When Ag2 K1 Sb2 (C2/m) is calculated with r2SCAN+rVV10, the number of electrons in occupied 5p states per Sb atom is 3.9 and the EF-referenced center of mass of the occupied Sb 5p partial DOS is -2.62 eV.
When Pd5Pt6Zn (Immm) is calculated with DFT-r2SCAN, the number of electrons in occupied 4d states per Pd atom is 9.3, the EF-referenced center of mass of the occupied Pd 4d partial DOS is -2.81 eV, the number of electrons in occupied 5d states per Pt atom is 9.0, the EF-referenced center of mass of the occupied Pt 5d partial DOS is -3.12 eV, the number of electrons in occupied 3d states per Zn atom is 10 and the EF-referenced center of mass of the occupied Zn 3d partial DOS is -7.11 eV.
We ran r2SCAN+rVV10 on Cd2 K1 Sb3 Sr2 (Pnma) and found that its number of electrons in occupied 3p states per K atom is 6.0, its centroid of the occupied K 3p PDOS (E_VBM = 0) is -14.91 eV, its number of electrons in occupied 4d states per Cd atom is 10, its centroid of the occupied Cd 4d PDOS (E_VBM = 0) is -9.10 eV, its number of electrons in occupied 5s states per Sb atom is 1.8 and its centroid of the occupied Sb 5s PDOS (E_VBM = 0) is -8.91 eV.
We ran DFT-r2SCAN on La2MgAg3Ga4 (P-4m2) and found that its number of electrons in occupied 5d states per La atom is 2.1, its EF-referenced center of mass of the occupied La 5d partial DOS is -1.96 eV, its number of electrons in occupied 4f states per La atom is 0.1, its EF-referenced center of mass of the occupied La 4f partial DOS is -1.41 eV, its number of electrons in occupied 4d states per Ag atom is 9.7 and its EF-referenced center of mass of the occupied Ag 4d partial DOS is -5.26 eV.
When FrAgCl4 (C2/c) is calculated with r2SCAN+rVV10, the number of electrons in occupied 4d states per Ag atom is 9.2, the centroid of the occupied Ag 4d PDOS (E_VBM = 0) is -3.75 eV, the number of electrons in occupied 3p states per Cl atom is 5.5 and the centroid of the occupied Cl 3p PDOS (E_VBM = 0) is -1.19 eV.
We ran DFT-r2SCAN on H1 O5 Pr1 S1 (P21/c) and found that its number of electrons in occupied 2p states per O atom is 4.9 and its centroid of the occupied O 2p PDOS (E_VBM = 0) is -2.52 eV.
We ran DFT-r2SCAN on Al1 Fe8 Y3 (R3m) and found that its number of electrons in occupied 4d states per Y atom is 2.4, its EF-referenced center of mass of the occupied Y 4d partial DOS is -2.05 eV, its number of electrons in occupied 3d states per Fe atom is 6.7, its EF-referenced center of mass of the occupied Fe 3d partial DOS is -2.36 eV, its number of electrons in occupied 3p states per Al atom is 2.6 and its EF-referenced center of mass of the occupied Al 3p partial DOS is -2.70 eV.
When Ag1 Al1 Ge1 Se4 (I-4) is calculated with r2SCAN+rVV10, the number of electrons in occupied 4p states per Se atom is 4.5 and the centroid of the occupied Se 4p PDOS (E_VBM = 0) is -2.51 eV.
We ran DFT-r2SCAN on Cr1 O8 P2 (C2/c) and found that its number of electrons in occupied 3d states per Cr atom is 3.9, its centroid of the occupied Cr 3d PDOS (E_VBM = 0) is -3.33 eV, its number of electrons in occupied 3p states per P atom is 1.0, its centroid of the occupied P 3p PDOS (E_VBM = 0) is -5.86 eV, its number of electrons in occupied 2p states per O atom is 4.8 and its centroid of the occupied O 2p PDOS (E_VBM = 0) is -3.77 eV.
We ran DFT-r2SCAN on Zr3CuS (Cmcm) and found that its number of electrons in occupied 4d states per Zr atom is 3.2, its EF-referenced center of mass of the occupied Zr 4d partial DOS is -2.07 eV, its number of electrons in occupied 3d states per Cu atom is 9.6, its EF-referenced center of mass of the occupied Cu 3d partial DOS is -3.49 eV, its number of electrons in occupied 3p states per S atom is 4.4 and its EF-referenced center of mass of the occupied S 3p partial DOS is -6.02 eV.
We ran DFT-r2SCAN on Cu2 In1 Zr1 (P63/mmc) and found that its number of electrons in occupied 5p states per In atom is 2.7 and its EF-referenced center of mass of the occupied In 5p partial DOS is -2.93 eV.
When As3 Ni2 Zr2 (C2/m) is calculated with DFT-r2SCAN, the number of electrons in occupied 4d states per Zr atom is 3.1, the EF-referenced center of mass of the occupied Zr 4d partial DOS is -2.87 eV, the number of electrons in occupied 3d states per Ni atom is 8.9, the EF-referenced center of mass of the occupied Ni 3d partial DOS is -2.12 eV, the number of electrons in occupied 4s states per As atom is 1.6 and the EF-referenced center of mass of the occupied As 4s partial DOS is -11.93 eV.
We ran DFT-r2SCAN on Cu1 Ga4 Pt1 Sr2 (Amm2) and found that its number of electrons in occupied 5d states per Pt atom is 9.1, its EF-referenced center of mass of the occupied Pt 5d partial DOS is -3.69 eV, its number of electrons in occupied 3d states per Cu atom is 9.7, its EF-referenced center of mass of the occupied Cu 3d partial DOS is -3.49 eV, its number of electrons in occupied 4s states per Ga atom is 1.3 and its EF-referenced center of mass of the occupied Ga 4s partial DOS is -6.19 eV.
When Bi2 Pd3 Pt2 (C2/m) is calculated with DFT-r2SCAN, the number of electrons in occupied 4d states per Pd atom is 9.3, the EF-referenced center of mass of the occupied Pd 4d partial DOS is -2.62 eV, the number of electrons in occupied 5d states per Pt atom is 9.1, the EF-referenced center of mass of the occupied Pt 5d partial DOS is -3.16 eV, the number of electrons in occupied 6s states per Bi atom is 1.8 and the EF-referenced center of mass of the occupied Bi 6s partial DOS is -11.15 eV.
We ran r2SCAN+rVV10 on Rb3LiNp2S6 (C2/m) and found that its number of electrons in occupied 4p states per Rb atom is 6.0, its centroid of the occupied Rb 4p PDOS (E_VBM = 0) is -10.64 eV, its number of electrons in occupied 6d states per Np atom is 2.3, its number of electrons in occupied 5f states per Np atom is 3.9, its centroid of the occupied Np 5f PDOS (E_VBM = 0) is -0.69 eV and its number of electrons in occupied 3p states per S atom is 4.8.
When Ce1 Cl6 Na2 (R-3) is calculated with r2SCAN+rVV10, the number of electrons in occupied 5d states per Ce atom is 2.0, the number of electrons in occupied 4f states per Ce atom is 1.0, the centroid of the occupied Ce 4f PDOS (E_VBM = 0) is -0.51 eV, the number of electrons in occupied 3p states per Cl atom is 5.4 and the centroid of the occupied Cl 3p PDOS (E_VBM = 0) is -0.89 eV.